Relaxed structures from a DFT study of the Ga vacancy at the P core of the 30° Shockley partial in GaP (F-43m)

They can include metastable forms and reference structures, such as a clean host or a free molecule. Learned potentials proposed many of the starting structures, and made any amorphous part.

The defect in the dipole's cell (Ga287P288, charge -2, net moment 1 μB), relaxed in r2SCAN:
575
Lattice="20.6184 -18.908 0.9328 19.5518 18.908 -0.8187 0 0 15.4207" pbc="T T T"
P 12.017 9.06 -0.352
Ga 27.617 9.83 -0.273
P 16.518 5.888 -0.176
Ga 25.431 6.671 -0.195
P 18.736 9.03 -0.157
P 25.407 9.026 -0.199
Ga 14.26 9.828 -0.226
Ga 20.963 9.814 -0.15
P 14.291 12.196 -0.2
P 21.054 2.739 -0.064
Ga 16.552 3.522 -0.108
Ga 23.27 3.526 -0.09
P 23.213 5.885 -0.144
Ga 18.746 6.667 -0.144
P 20.976 12.176 -0.116
Ga 16.533 12.973 -0.126
Ga 23.199 12.964 -0.141
P 23.236 15.323 -0.071
P 16.602 15.335 -0.042
Ga 18.847 16.134 -0.017
P 18.939 -0.401 0.079
Ga 14.484 0.379 0.121
Ga 21.153 0.381 0.051
P 16.869 -3.541 0.22
Ga 19.082 -2.757 0.182
Ga 25.822 -2.745 0.231
P 12.303 -0.422 0.248
Ga 12.462 -2.77 0.319
P 30.427 -3.443 0.388
Ga 10.314 -6.057 0.456
Ga 30.409 -5.831 0.478
P 10.34 -3.759 0.46
P 8.068 -6.742 0.574
Ga 5.898 -2.783 0.693
Ga 32.698 -2.699 0.825
P 5.982 -0.414 0.84
Ga 3.825 0.419 0.944
P 39.658 -0.405 1.061
Ga 37.453 0.396 1.119
P 32.873 -0.353 1.229
P 4.08 2.773 1.151
Ga 6.363 3.524 1.213
P 6.4 5.898 1.314
Ga 33.166 3.603 1.442
P 10.934 2.551 1.512
P 33.201 5.951 1.478
Ga 8.657 6.666 1.491
P 9.539 -0.507 1.57
P 30.953 2.886 1.609
P 13.147 5.884 1.646
Ga 28.754 6.729 1.611
P 28.741 9.072 1.633
Ga 10.896 9.865 1.554
Ga 13.069 3.495 1.704
P 26.554 5.9 1.723
Ga 15.374 6.669 1.734
P 15.383 9.039 1.713
Ga 24.3 9.819 1.737
P 17.697 2.741 1.84
P 24.396 2.746 1.84
Ga 19.918 3.522 1.85
Ga 26.606 3.538 1.777
P 19.872 5.884 1.791
Ga 22.095 6.669 1.783
P 22.078 9.03 1.773
Ga 17.616 9.819 1.768
P 17.642 12.183 1.803
P 24.308 12.177 1.767
Ga 19.873 12.97 1.821
P 28.885 -0.388 1.882
Ga 24.521 0.387 1.938
P 19.933 15.332 1.902
Ga 22.166 16.131 1.884
P 22.309 -0.404 1.977
Ga 17.804 0.383 2.002
P 18.019 -16.142 2.121
Ga 20.245 -15.346 2.089
P 20.223 -3.544 2.115
Ga 15.74 -2.753 2.146
Ga 22.445 -2.761 2.113
P 15.596 -0.4 2.065
P 20.302 -12.984 2.165
Ga 15.865 -12.181 2.223
Ga 22.537 -12.2 2.174
P 15.867 -9.827 2.249
P 22.553 -9.836 2.203
Ga 24.791 -9.054 2.245
Ga 18.087 -9.042 2.207
P 18.061 -6.685 2.195
P 24.778 -6.689 2.221
Ga 20.283 -5.901 2.176
P 26.97 -3.532 2.199
Ga 29.204 -2.707 2.239
Ga 30.941 0.627 2.241
Ga 13.603 -5.902 2.276
Ga 27.014 -5.894 2.288
P 13.545 -3.557 2.26
Ga 9.237 -2.767 2.287
P 29.28 -9.854 2.387
Ga 11.416 -9.07 2.376
P 11.401 -6.729 2.405
P 31.535 -6.659 2.44
Ga 6.975 -5.934 2.515
Ga 33.788 -5.908 2.65
P 7.022 -3.586 2.562
Ga 7.418 0.356 2.594
P 33.844 -3.545 2.734
Ga 36.112 -2.776 2.826
P 2.759 -0.408 2.861
Ga 0.561 0.403 2.917
P 36.346 -0.416 3.028
Ga 34.151 0.364 3.126
P 7.535 2.698 3.118
P 34.252 2.754 3.326
Ga 9.849 3.401 3.357
P 9.782 5.821 3.44
Ga 32.095 6.721 3.426
Ga 29.883 3.695 3.548
P 29.855 6.017 3.54
Ga 12.006 6.661 3.543
P 12.015 9.048 3.507
Ga 14.255 9.828 3.628
Ga 27.63 9.838 3.578
P 14.294 2.716 3.667
P 27.722 2.758 3.697
Ga 16.522 3.504 3.738
P 16.509 5.876 3.674
P 23.22 5.888 3.708
Ga 18.739 6.661 3.71
Ga 25.438 6.681 3.656
P 18.736 9.027 3.696
P 25.414 9.038 3.654
Ga 20.964 9.816 3.704
P 14.281 12.198 3.658
P 20.986 12.181 3.736
Ga 16.524 12.972 3.732
Ga 23.214 12.975 3.709
Ga 27.795 0.375 3.826
P 21.059 2.742 3.784
Ga 23.272 3.528 3.761
P 16.584 15.334 3.822
P 23.28 15.339 3.779
Ga 18.826 16.131 3.841
P 12.099 -0.447 3.933
P 18.979 -0.403 3.915
P 25.598 -0.403 3.904
Ga 14.311 0.344 3.944
Ga 21.184 0.384 3.893
P 21.347 -16.137 4.01
Ga 23.593 -15.346 4.018
Ga 19.094 -2.759 4.032
Ga 16.909 -15.348 4.065
P 16.965 -12.984 4.134
P 23.651 -12.982 4.103
Ga 19.188 -12.195 4.1
P 19.199 -9.833 4.131
Ga 21.428 -9.049 4.127
P 21.408 -6.688 4.112
Ga 16.943 -5.9 4.124
Ga 23.64 -5.908 4.134
P 16.885 -3.547 4.066
P 23.582 -3.548 4.063
Ga 25.811 -2.753 4.093
Ga 25.9 -12.207 4.162
P 25.92 -9.834 4.185
Ga 14.757 -9.048 4.189
P 14.732 -6.699 4.184
P 28.171 -6.66 4.241
P 30.441 -3.439 4.238
Ga 12.446 -2.706 4.205
P 12.545 -9.848 4.27
Ga 28.164 -9.042 4.288
Ga 10.258 -5.878 4.316
Ga 30.414 -5.829 4.331
P 10.227 -3.507 4.317
P 8.064 -6.722 4.428
Ga 5.968 -2.773 4.527
P 6.246 -0.411 4.598
Ga 32.734 -2.731 4.668
Ga 3.994 0.393 4.739
Ga 31.009 0.623 4.723
P 39.594 -0.407 4.929
Ga 37.393 0.399 5
P 4.113 2.758 4.994
Ga 6.385 3.515 5.037
P 33.062 -0.41 5.073
P 6.407 5.891 5.154
Ga 33.186 3.608 5.277
P 33.208 5.954 5.334
Ga 8.661 6.653 5.323
P 30.988 2.869 5.426
Ga 10.895 9.863 5.406
P 10.944 2.638 5.466
P 13.142 5.868 5.505
Ga 28.75 6.737 5.491
P 28.739 9.078 5.495
Ga 13.17 3.486 5.571
Ga 26.597 3.543 5.612
P 19.874 5.884 5.643
P 26.549 5.904 5.578
Ga 15.378 6.659 5.585
Ga 22.097 6.666 5.634
P 15.38 9.03 5.565
P 22.075 9.025 5.627
Ga 17.616 9.813 5.62
Ga 24.296 9.808 5.592
P 24.293 12.163 5.627
P 29.06 -0.338 5.728
P 17.703 2.741 5.681
P 24.389 2.747 5.695
Ga 19.924 3.522 5.698
P 17.643 12.178 5.653
Ga 19.875 12.969 5.67
P 19.937 15.332 5.745
Ga 22.169 16.138 5.719
P 15.639 -0.406 5.824
P 22.288 -0.406 5.845
Ga 17.837 0.383 5.816
Ga 24.49 0.387 5.817
Ga 20.235 -15.343 5.945
P 18.005 -16.14 5.98
P 20.297 -12.981 6.02
Ga 22.532 -12.193 6.028
Ga 20.282 -5.902 6.035
P 20.221 -3.544 5.974
Ga 15.764 -2.756 5.988
Ga 22.441 -2.762 5.971
Ga 11.253 0.299 5.982
Ga 15.87 -12.179 6.078
P 15.868 -9.826 6.11
P 22.552 -9.829 6.058
Ga 18.088 -9.041 6.065
Ga 24.792 -9.048 6.1
P 18.061 -6.685 6.054
P 24.784 -6.68 6.076
Ga 13.618 -5.931 6.122
Ga 27.023 -5.881 6.142
P 13.579 -3.592 6.075
P 26.991 -3.514 6.052
Ga 29.232 -2.675 6.087
P 29.283 -9.865 6.237
Ga 11.417 -9.074 6.196
P 11.405 -6.732 6.19
P 31.531 -6.661 6.297
Ga 6.956 -5.965 6.378
Ga 9.175 -2.882 6.363
Ga 33.783 -5.907 6.514
P 6.961 -3.622 6.455
P 33.831 -3.542 6.613
P 2.789 -0.399 6.639
Ga 36.095 -2.765 6.692
Ga 0.583 0.402 6.719
Ga 7.116 0.391 6.671
P 36.277 -0.401 6.924
Ga 34.065 0.421 7.048
P 7.475 2.729 7.003
P 9.192 -0.595 7.062
P 34.24 2.785 7.192
Ga 9.78 3.443 7.306
P 9.768 5.839 7.3
Ga 32.088 6.726 7.279
Ga 29.89 3.591 7.383
P 29.871 5.948 7.386
Ga 12.008 6.659 7.402
P 12.014 9.045 7.36
Ga 27.62 9.832 7.435
P 14.361 2.734 7.544
P 27.703 2.774 7.542
P 16.524 5.892 7.53
Ga 25.433 6.672 7.514
P 25.409 9.028 7.51
Ga 14.258 9.821 7.482
P 14.288 12.19 7.51
Ga 27.87 0.421 7.62
P 21.055 2.741 7.641
Ga 16.579 3.53 7.594
Ga 23.271 3.528 7.617
P 23.215 5.887 7.565
Ga 18.753 6.67 7.564
P 18.736 9.031 7.552
Ga 20.963 9.814 7.559
P 20.972 12.175 7.593
Ga 16.531 12.97 7.582
Ga 23.194 12.961 7.566
P 23.221 15.32 7.638
P 25.654 -0.39 7.732
P 16.6 15.332 7.667
Ga 18.844 16.133 7.691
P 18.95 -0.4 7.779
Ga 14.62 0.384 7.772
Ga 21.161 0.382 7.758
P 21.353 -16.139 7.853
Ga 16.909 -15.345 7.928
Ga 23.598 -15.348 7.857
P 23.652 -12.984 7.948
P 16.88 -3.544 7.927
P 23.59 -3.541 7.916
Ga 19.091 -2.756 7.892
Ga 25.82 -2.743 7.94
P 12.47 -0.447 7.882
P 16.964 -12.982 7.993
Ga 19.188 -12.194 7.958
Ga 25.902 -12.216 8.007
P 19.202 -9.832 7.987
P 25.92 -9.841 8.036
Ga 21.43 -9.047 7.983
P 21.413 -6.685 7.967
Ga 16.938 -5.901 7.983
Ga 23.644 -5.902 7.987
Ga 12.503 -2.806 8.008
P 12.526 -9.829 8.124
Ga 14.749 -9.052 8.05
Ga 28.164 -9.049 8.138
P 14.724 -6.701 8.05
P 28.168 -6.666 8.095
P 30.427 -3.444 8.098
Ga 10.321 -6.055 8.162
Ga 30.409 -5.832 8.188
P 10.351 -3.746 8.166
P 8.072 -6.738 8.282
Ga 5.877 -2.788 8.395
Ga 32.698 -2.7 8.536
P 5.923 -0.412 8.525
Ga 3.778 0.421 8.634
P 39.657 -0.406 8.766
Ga 37.452 0.395 8.827
P 32.874 -0.354 8.94
P 4.07 2.772 8.861
Ga 6.348 3.536 8.919
P 6.39 5.903 9.021
Ga 33.166 3.602 9.152
P 33.201 5.95 9.188
Ga 8.648 6.658 9.193
P 9.224 -0.607 9.329
P 10.98 2.696 9.324
P 30.953 2.885 9.319
Ga 28.755 6.729 9.321
P 28.742 9.073 9.342
Ga 10.895 9.86 9.262
Ga 13.207 3.52 9.433
P 13.156 5.889 9.361
P 26.554 5.9 9.434
Ga 15.392 6.672 9.444
P 15.383 9.039 9.424
Ga 24.298 9.812 9.447
P 17.712 2.745 9.55
P 24.395 2.747 9.55
Ga 26.605 3.539 9.487
P 19.876 5.887 9.501
Ga 22.099 6.669 9.493
P 22.077 9.028 9.483
Ga 17.618 9.818 9.477
P 17.639 12.182 9.513
P 24.297 12.168 9.476
Ga 19.871 12.969 9.531
P 28.884 -0.387 9.592
Ga 19.932 3.526 9.559
P 19.926 15.331 9.612
Ga 22.156 16.131 9.594
P 22.306 -0.403 9.691
Ga 11.311 0.374 9.724
Ga 17.848 0.388 9.713
Ga 24.519 0.388 9.651
P 18.018 -16.143 9.83
Ga 20.244 -15.346 9.796
P 20.226 -3.542 9.828
Ga 22.448 -2.759 9.825
P 15.644 -0.4 9.764
P 20.301 -12.984 9.874
Ga 15.866 -12.184 9.936
Ga 22.535 -12.199 9.881
P 22.551 -9.835 9.912
Ga 18.088 -9.043 9.919
P 18.064 -6.685 9.908
P 24.777 -6.688 9.929
Ga 20.286 -5.901 9.889
P 26.969 -3.529 9.908
Ga 15.771 -2.756 9.857
Ga 29.203 -2.706 9.948
P 15.869 -9.83 9.965
Ga 24.788 -9.053 9.952
Ga 13.612 -5.918 9.988
Ga 27.012 -5.891 9.994
P 13.57 -3.562 9.959
Ga 9.202 -2.892 10.018
Ga 30.941 0.627 9.951
P 29.28 -9.862 10.093
Ga 11.419 -9.076 10.083
P 11.406 -6.731 10.111
P 31.534 -6.663 10.15
Ga 6.962 -5.958 10.223
P 6.981 -3.609 10.273
Ga 7.23 0.387 10.338
Ga 33.788 -5.91 10.36
P 33.844 -3.546 10.445
Ga 36.112 -2.777 10.536
P 2.745 -0.407 10.57
Ga 0.55 0.402 10.626
P 36.349 -0.417 10.739
Ga 34.154 0.363 10.837
P 7.505 2.711 10.839
P 34.253 2.754 11.036
Ga 32.097 6.72 11.136
Ga 9.791 3.446 11.188
P 9.771 5.843 11.155
P 12.014 9.046 11.217
Ga 29.883 3.695 11.258
P 29.856 6.018 11.25
Ga 12.011 6.661 11.267
Ga 14.256 9.827 11.341
Ga 27.632 9.835 11.289
P 14.338 2.742 11.411
P 27.721 2.758 11.408
P 16.519 5.887 11.389
P 23.222 5.889 11.419
Ga 18.75 6.668 11.422
Ga 25.439 6.681 11.367
P 18.738 9.031 11.407
P 25.414 9.038 11.364
Ga 20.966 9.817 11.415
P 14.281 12.198 11.368
P 20.983 12.18 11.447
Ga 16.525 12.971 11.444
Ga 23.21 12.971 11.421
Ga 27.795 0.375 11.536
P 21.061 2.743 11.499
Ga 16.57 3.523 11.458
Ga 23.275 3.528 11.473
P 16.584 15.334 11.533
P 23.267 15.335 11.49
P 18.977 -0.4 11.645
P 25.597 -0.402 11.616
Ga 21.185 0.385 11.613
Ga 18.826 16.131 11.554
P 21.341 -16.138 11.719
Ga 23.584 -15.343 11.729
Ga 19.101 -2.757 11.748
Ga 14.457 0.389 11.662
Ga 16.91 -15.35 11.776
P 16.966 -12.986 11.846
P 23.646 -12.98 11.812
Ga 19.189 -12.197 11.812
P 19.201 -9.834 11.842
Ga 21.429 -9.05 11.838
P 21.409 -6.689 11.824
Ga 16.947 -5.901 11.838
Ga 23.641 -5.908 11.844
P 16.891 -3.545 11.786
P 23.583 -3.548 11.775
Ga 25.811 -2.753 11.804
P 12.221 -0.403 11.779
Ga 25.892 -12.201 11.873
P 25.917 -9.83 11.892
Ga 14.758 -9.047 11.903
P 14.734 -6.694 11.902
P 28.17 -6.655 11.945
P 30.442 -3.438 11.947
Ga 12.438 -2.757 11.873
P 12.546 -9.848 11.98
Ga 28.16 -9.034 11.99
Ga 10.267 -5.902 12.027
Ga 30.414 -5.827 12.039
P 10.226 -3.521 12.036
P 8.064 -6.723 12.138
Ga 5.95 -2.786 12.25
P 6.199 -0.419 12.343
Ga 32.735 -2.73 12.378
Ga 31.01 0.624 12.433
Ga 3.961 0.396 12.46
P 39.599 -0.407 12.647
Ga 37.396 0.397 12.714
P 4.1 2.762 12.706
P 33.064 -0.409 12.784
Ga 6.365 3.528 12.776
P 6.399 5.903 12.864
Ga 33.187 3.608 12.988
P 33.209 5.955 13.045
Ga 8.644 6.689 13.038
P 30.988 2.869 13.136
Ga 10.895 9.87 13.117
P 10.918 2.694 13.213
P 13.141 5.874 13.224
Ga 28.75 6.737 13.202
P 28.74 9.078 13.207
Ga 13.17 3.493 13.309
Ga 26.597 3.543 13.324
P 26.55 5.904 13.29
Ga 15.379 6.662 13.302
Ga 22.098 6.666 13.346
P 15.381 9.033 13.278
P 22.074 9.025 13.338
Ga 17.617 9.814 13.332
Ga 24.296 9.807 13.303
P 24.292 12.161 13.337
P 29.062 -0.338 13.438
P 17.707 2.744 13.408
P 24.389 2.747 13.407
Ga 19.929 3.523 13.415
P 19.875 5.884 13.356
P 17.644 12.179 13.365
Ga 19.876 12.97 13.383
Ga 22.172 16.138 13.438
Ga 17.823 0.387 13.55
Ga 24.49 0.387 13.53
P 19.939 15.333 13.458
P 15.608 -0.399 13.594
P 22.288 -0.406 13.562
P 18.005 -16.142 13.691
Ga 20.234 -15.344 13.658
P 20.298 -12.982 13.732
Ga 22.532 -12.193 13.742
Ga 20.284 -5.903 13.747
P 20.222 -3.545 13.689
Ga 15.758 -2.754 13.701
Ga 22.443 -2.762 13.684
Ga 15.871 -12.179 13.789
P 15.869 -9.825 13.822
P 22.553 -9.83 13.769
Ga 18.089 -9.042 13.776
Ga 24.793 -9.047 13.812
P 18.062 -6.685 13.768
P 24.785 -6.681 13.786
Ga 13.608 -5.91 13.831
P 13.559 -3.553 13.788
P 26.993 -3.514 13.761
Ga 29.233 -2.675 13.797
Ga 11.132 0.379 13.783
P 29.277 -9.84 13.938
Ga 11.419 -9.078 13.907
P 11.406 -6.736 13.905
Ga 27.024 -5.881 13.851
P 31.532 -6.655 14.005
Ga 6.956 -5.97 14.091
Ga 9.173 -2.885 14.086
Ga 33.784 -5.905 14.225
P 6.961 -3.629 14.164
P 33.832 -3.54 14.323
Ga 36.096 -2.764 14.404
P 2.8 -0.4 14.373
Ga 0.592 0.401 14.442
Ga 7.12 0.416 14.393
P 36.278 -0.4 14.636
P 7.494 2.752 14.708
P 9.164 -0.613 14.758
Ga 34.066 0.421 14.758
P 34.24 2.786 14.903
P 9.755 5.9 14.99
Ga 32.088 6.728 14.99
Ga 9.807 3.523 15.11
Ga 29.89 3.592 15.093
P 29.871 5.949 15.096
Ga 12.003 6.677 15.124
Ga 27.872 0.421 15.33
P 14.332 2.735 15.274
P 27.704 2.774 15.253
P 25.658 -0.391 15.442
P 21.353 -16.139 15.566
Ga 16.909 -15.345 15.639
Ga 23.597 -15.349 15.576
P 23.592 -3.542 15.627
P 16.965 -12.982 15.703
P 23.654 -12.984 15.661
Ga 19.189 -12.195 15.669
Ga 25.904 -12.215 15.728
P 19.203 -9.833 15.698
P 25.921 -9.839 15.749
Ga 21.432 -9.048 15.695
P 21.414 -6.687 15.678
Ga 16.932 -5.897 15.692
Ga 23.646 -5.903 15.699
P 12.525 -9.827 15.837
Ga 14.745 -9.043 15.757
P 14.716 -6.689 15.757
P 28.168 -6.663 15.807
Ga 28.163 -9.044 15.852
